* the reaction Al(N(CH3)3)* → Al* + N(CH3)3* on Al-terminated γ-TiAl(110): r2SCAN+rVV10//rev-vdW-DF2 (remark: this method puts whole depositions too far uphill; the slab's lower magnetic state isn't used) reaction energy (each species adsorbed separately) 0.38 eV
* bare Ru(0001), reaction WF6 → WF5* + F*, 1.01 nm² cell: rev-vdW-DF2//r2SCAN+rVV10 (remark: not checked against measurements) reaction energy (from the separated reactants to the adsorbed products, with the surface annealed) -0.90 eV
* the reaction Sc(Me-amd)* + H* → Sc* + HMe-amd* on Al/Sc-terminated Al3Sc(111), HMe-amd: N,N'-dimethylacetamidine, Me-amd: N,N'-dimethylacetamidinate: rev-vdW-DF2 (remark: this method puts whole depositions too far uphill) reaction energy (each species adsorbed separately) 1.52 eV
* Rh(acac)(CO)* → Rh(CO)* + acac* on Rh(111), acac: acetylacetonate: r2SCAN+rVV10//rev-vdW-DF2 (remark: this method puts whole depositions too far uphill; the slab's lower magnetic state isn't used) reaction energy (each species adsorbed separately) 0.48 eV